First-principles data

With r2SCAN+D3(BJ), we obtain for ZrTeHI (R3m) a lattice constant a of 3.765 Å, a lattice constant c of 22.42 Å, a density of 6.276 g/cm³, a mean distance to the nearest neighbour of 2.557 Å and a mean spacing of the layers of 7.474 Å.

With DFT-r2SCAN, we obtain for Nb-site vanadium in NbPd₂ (Immm, #71) (1/9 substitution) a lattice constant a of 2.813 Å, a lattice constant b of 3.917 Å, a lattice constant c of 8.394 Å, a mean distance from the doped site to its 12 nearest neighbours of 2.767 Å and a change in volume per atom of -1.002 %.

With DFT-r2SCAN, we obtain for Ga₇As₂Sb₅ (Cm, #8) a lattice constant a of 7.361 Å, a lattice constant b of 4.250 Å and a lattice constant c of 24.39 Å.

Calculations on Si-site Sn (Sn_Si) in Co₃Si (P6₃/mmc, #194) (1/6 substitution) with DFT-r2SCAN yield a lattice constant a of 4.969 Å, a lattice constant c of 4.117 Å, a mean distance from the doped site to its 12 nearest neighbours of 2.580 Å and a change in volume per atom of 8.679 %.

With DFT-r2SCAN, we obtain for Al-site Ge (Ge_Al) (site 4 of 4) in CaMg₃Al₈ (P3m1, #156) (1/24 substitution) a lattice constant a of 5.508 Å, a lattice constant c of 8.727 Å, a mean distance from the doped site to its 12 nearest neighbours of 2.965 Å and a change in volume per atom of -0.040 %.

With DFT-r2SCAN, we obtain for Ti-site Zr (Zr_Ti) in Ti₂MnF₉ (P3̄m1, #164) (doped with 16.7% zirconium) a lattice constant a of 5.629 Å, a lattice constant c of 6.890 Å, a mean distance from the doped site to its 6 nearest neighbours of 2.012 Å and a change in volume per atom of 2.689 %.

Calculations on Sn-site Sb (Sb_Sn) (site 3 of 3) in Au₅InSn₆ (P3̄m1, #164) (1/18 substitution) with DFT-PBEsol yield a lattice constant a of 4.284 Å, a lattice constant c of 18.06 Å, a mean distance from the doped site to its 6 nearest neighbours of 2.868 Å and a change in volume per atom of 0.297 %.

With DFT-r2SCAN, we obtain for Ta2V3Cu (R-3m) a lattice constant a of 4.903 Å, a lattice constant c of 12.58 Å, a density of 11.00 g/cm³, a mean distance to the nearest neighbour of 2.605 Å and a mean distance from Ta to its 16 nearest neighbours of 2.953 Å.